At the r2SCAN level, ZrSnO4 (Pnc2) shows an E_f of -2.76 eV/atom. According to PBE, RbAu (Pm-3m) has an E_f of -0.27 eV/atom. At the r2SCAN+rVV10 level, NaNbS2 (P6_3/mmc) shows an E_f of -1.45 eV/atom. According to r2SCAN+rVV10, Li3TlHgTe3 (Pmm2) has an E_f of -0.72 eV/atom. At the r2SCAN level, Na2ZnSe2 (I-42d) shows an E_f of -1.11 eV/atom. According to PBE, KInTe2 (I4/mcm) has an E_f of -0.71 eV/atom. According to r2SCAN, SrCuSn2Ge (I4mm) has an E_f of -0.33 eV/atom. At the vdW-DF3-opt2 level, RbBiTeS (R3m) shows an E_f of -0.73 eV/atom. According to r2SCAN+rVV10, Cu2ZnTiS4 (I-4) has an E_f of -0.90 eV/atom. At the r2SCAN level, CaPb2F6 (P-3m1) shows an E_f of -3.10 eV/atom. At the r2SCAN+rVV10 level, La7Lu (Fm-3m) shows an E_f of 0.02 eV/atom. At the r2SCAN+rVV10 level, Cs3SbS3 (P2_13) shows an E_f of -1.19 eV/atom. According to r2SCAN+rVV10, KCu4P2 (R-3m) has an E_f of -0.26 eV/atom. At the r2SCAN level, Li3PdSi2 (I4_1/amd) shows an E_f of -0.47 eV/atom. According to r2SCAN, RbAlTiO4 (Pna2_1) has an E_f of -3.05 eV/atom. At the r2SCAN+rVV10 level, NiTa2Se3S2 (Cmcm) shows an E_f of -0.93 eV/atom. According to r2SCAN, ordered Na0.5Li0.5PbF3 (R3) has an E_f of -2.73 eV/atom. At the r2SCAN+rVV10 level, NaY(IO3)4 (Cc) shows an E_f of -1.10 eV/atom. According to PBEsol, BaCu2Ge2 (I4/mmm) has an E_f of -0.35 eV/atom. At the r2SCAN+rVV10 level, Rb2SrH2F2 (I4/mmm) shows an E_f of -1.94 eV/atom. At the r2SCAN level, Li2ScCd (Fm-3m) shows an E_f of -0.07 eV/atom. At the vdW-DF3-opt2 level, TaSeS (P63mc) shows an E_f of -0.98 eV/atom. At the r2SCAN level, TlHgInTe4 (I-4) shows an E_f of -0.29 eV/atom. According to rev-vdW-DF2, ThSe2 (Pnma) has an E_f of -1.79 eV/atom.